F on O's site in a stack of amorphous HfO2 and amorphous SiO2 between TiN(001) electrodes with 1.7 more O per nm², 11.0 Å from the electrode's outer plane at interface 1 (with the amorphous HfO2) and 1.2 Å from the boundary between the oxides, in the amorphous HfO2, at a site bonded to 3 Hf, 8.6×10¹³ per cm² by DFT (r2SCAN) (remark: one site in one model; includes a wider rearrangement of the stack; a lone defect's would differ; not checked against measurements) -> E^f at E_F of the metal electrode, vs. F₂ and O₂ molecules 0.96 eV
cyclo[CH(SiCl₂)CHCHCHCH]* on Si-terminated TaSi₂(101̄2) by optB88-vdW//rev-vdW-DF2 (remark: the same calculation in rev-vdW-DF2 missed its lab check) -> energy of formation from HCl(g), SiH₄(g), CH₄(g) and H₂(g) 2.51 eV
(010) 180° domain wall in orthorhombic Pca21 HfO₂, with the tetragonal pattern reversed and the polar layers shifted by half a cell by DFT-PBEsol (remark: not checked against measurements; the cell's two walls differ) -> wall energy 346.5 mJ/m²
beryllium–iridium neutral-atom pair in isolation, lowest electronic state found, interaction energy divided by the bare nuclear Coulomb repulsion by scalar-relativistic r²SCAN (remark: not checked against measurements) -> Coulomb screening function at an internuclear distance of 0.15 Å 0.303, Coulomb screening function at an internuclear distance of 0.2 Å 0.223, Coulomb screening function at an internuclear distance of 0.25 Å 0.170, Coulomb screening function at an internuclear distance of 0.3 Å 0.134, Coulomb screening function at an internuclear distance of 0.35 Å 0.106, Coulomb screening function at an internuclear distance of 0.4 Å 0.0848
elementary step AlCl₂* + * → AlCl* + Cl* on Mo(110) by optB88-vdW//rev-vdW-DF2 (remark: the same calculation in rev-vdW-DF2 missed its lab check) -> energy barrier for the surface reaction from the adsorbed initial state 0.02 eV
nitrogen diffusion from below toward the Rh(100) surface, N areal density 1.7 nm⁻², from the energetically preferred site 2.15–4.3 Å below the surface to that in the top 2.15 Å by BEEF-vdW on rescaled rev-vdW-DF2 geometries -> ZPE-uncorrected overall barrier 1.20 eV
the reactant complex of the gas-phase reaction Mo(cyclo[CH2CHCHCHCHCHCH])(CO)2 + Si(NH2)4 → MoH(cyclo[CH2CHCHCHCHCHCH])(NHSi(NH2)3)(CO)2, singlet; second reactant: a molecular model of an amino group; surface modeled: silicon nitride by PW6B95-D3(BJ)//ωB97X-D3(BJ) (remark: not checked against measurements) -> enthalpy relative to the separated reactants at 298 K -126.2 kJ mol⁻¹
O vacancy near the interface of amorphous HfO₂ on monolayer WS₂, 6.1 Å into the amorphous HfO2 from interface 1, total charge +1, reaction: H in the O vacancy → the vacancy + H on a nearby anion by HSE06+D3(BJ) + transition-state theory with a kT/h prefactor (remark: one path at one site in one model; not checked against measurements) -> log10 of the ZPE-corrected forward rate constant in s⁻¹ at 125 °C -22.2, log10 of the ZPE-corrected forward rate constant in s⁻¹ at 400 °C -7.6, log10 of the reverse-reaction rate per second with zero-point vibrational energy correction, 125 °C 10.9, log10 of the reverse-reaction rate per second with zero-point vibrational energy correction, 400 °C 11.9
SiCl4 adsorbed on fluorinated wurtzite ZnO(0001), with 5.6 bridging F per nm², coverage 0.92 per nm², reacted: split into SiCl3 (on F) and Cl (on Zn), 1 Si-Cl bond opened by r²SCAN+rVV10 (remark: not checked against measurements; the slab has an unscreened polarization field; other products may be lower) -> reactive chemisorption energy, gas-phase reference (negative = exothermic) -2.33 eV
Hf adatom on a free-standing GaS monolayer containing a single top-layer S vacancy, adsorbed from below by r²SCAN+rVV10 -> Q_B(Hf) 1.30 e, Hirshfeld magnetic moment of Hf 1.58 μ_B, total magnetisation 2 μ_B, closest Hf–S distance 2.39 Å
amorphous SiO₂ with 4.1 OH/nm², reaction [C4H9O3P]H* + RuO4 → [C4H9O3P]ORuO2(OH)* at a full inhibitor layer of butylphosphonic acid (bound by BuPO3H2 + OH* → PC4H10O3* + H2O; 3.4 per nm²), less one molecule per cell,, A = 1.45 nm², P = 10 Pa by transition-state theory on optB88-vdW//r²SCAN+rVV10 (remark: not checked against measurements; one patch of a glass that a learned potential made; the slab has a lower form; with estimated vibrations) -> log₁₀ of the net reaction rate per surface site (s⁻¹) at 150 °C, side reactions ignored -3.4, log₁₀ of the net reaction rate per surface site (s⁻¹) at 250 °C, side reactions ignored -2.6, log₁₀ of the net reaction rate per surface site (s⁻¹) at 350 °C, side reactions ignored -2.6
alpha-Al2O3 in R-3c, Ge on Al's site next to a vacancy of Al, charge +1, spin 3/2, about C3 symmetry, nucleus: O with 4 Al at 1.84 to 2.02 Å, 2.74 Å from the atom with the most spin, mean of 3 alike by DD-PBE0 on HSE06 geometries (remark: a state with opposed spins is lower; the ground state is unsure) -> isotropic ¹⁷O HFCC -0.90 MHz, b(¹⁷O) in A∥ = a + 2b -1.02 MHz, quadrupolar coupling constant χ of oxygen-17 1.91 MHz, Voronoi spin population of the atom 0.016 electrons